Simulation summary

Formula  Space group  Theory  Calculated least direct gap [eV]  Calculated band gap with spin-orbit coupling [eV]  Calculated least direct gap with spin-orbit coupling [eV]
RbBiCr2O8  Pnna, orthorhombic  hybrid DFT (HSE06)  3.39  3.19  3.19